When HfPd<sub>4</sub>In<sub>3</sub> (R-3m) is calculated with DFT-r2SCAN, the enthalpy of formation is -0.63 eV per atom.
When K2LiGaF6 (Fm-3m) is calculated with DFT-HSE06, the calculated minimum direct band gap is 8.823 eV.
When Sc<sub>4</sub>SeS<sub>3</sub> (Cmmm) is calculated with DFT-r2SCAN, the cell parameter a is 7.492 Å, the b-axis lattice constant is 10.57 Å, the length of lattice vector c is 3.728 Å, the mass per unit volume is 3.992 g/cm³ and the average nearest-neighbor distance is 2.584 Å.
When Zr<sub>2</sub>CoZn (P4/mmm) (at the lattice parameters of Ti<sub>2</sub>CoZn) is calculated with DFT (LDA), the mean density of states in a window of roughly ±0.2 eV centred on E<sub>F</sub> is 0.779 states/eV per atom and the average Fermi velocity is 3.260 10⁵ m/s.
When ZrSi<sub>3</sub>O<sub>8</sub> (Cmmm) is calculated with DD-PBE0, the calculated minimum direct band gap is 5.474 eV.
When ZrPt<sub>3</sub>Se<sub>5</sub>Te<sub>3</sub> (P3m1) (strained +0.75% in shear between [11-20] and [1-100]) is calculated with DFT-HSE06, the calculated electronic band gap is 0.00 eV.
When Hg<sub>3</sub>Zn<sub>2</sub>Se<sub>5</sub> (Cm) is calculated with DFT-r2SCAN, the enthalpy of formation is -0.47 eV per atom.
We ran PET-OMat-S (machine-learned potential) on La<sub>6</sub>InSe<sub>8</sub> (Fm-3m) and found that its arithmetic mean of the Voigt and Reuss shear moduli is 25.06 GPa, its VRH Young's modulus is 65.24 GPa, its elastic stiffness constant C<sub>11</sub> is 130.3 GPa, its elastic stiffness constant C<sub>12</sub> is 17.12 GPa, its elastic stiffness constant C<sub>44</sub> is 13.48 GPa and its Hill-averaged Poisson ratio is 0.302.
When La<sub>3</sub>FeGaS<sub>7</sub> (P6<sub>3</sub>) (spin-restricted) is calculated with HSE12s, the calculated electronic band gap is 3.33 eV.
We ran DSH on CrGaB<sub>2</sub>O<sub>6</sub> (R-3) (up-up-down magnetic order) and found that its maximum local spin moment is 2.951 μB.
When MnPd<sub>4</sub>CuGa<sub>2</sub> (P4/mmm) is calculated with PBEsol+DMFT, the calculated electronic band gap is 0.00 eV.
We ran BEEF-vdW on GaAlSe3 (Cmc21) (remark: doubtful: it relaxed to a cell whose proportions differ from the given one's by over 8%) and found that its average electron effective mass is 0.21 m₀.
When Li<sub>2</sub>CdSiS<sub>2</sub>Te<sub>2</sub> (C2) is calculated with DFT (LDA) (remark: doubtful: it includes the strain energy of another functional's geometry), the enthalpy of formation is -0.76 eV per atom.
When ErNiAs (F-43m) is calculated with DFT-HSE06, the mean atomic volume is 18.2 Å³/atom.
When gamma-lead tetragermanate (+3.6% strain along the [100] axis, no transverse cell relaxation) is calculated with DFT-PBEsol, the average electron effective mass is 1.42 m₀.
We ran DFT-PBEsol on CoPt2Ni9 (P-3m1) (-1% biaxial strain in the (0001) plane) and found that its mean density of states in a window of roughly ±0.4 eV centred on E<sub>F</sub> is 1.422 states/eV per atom, its spin polarization P close to the Fermi level is -57.43 %, its maximum local spin moment is 1.869 μB, its total energy per atom referenced to zero strain is 3.511 meV per atom and its half-trace of the in-plane stress tensor (compression negative) is -5.105 GPa.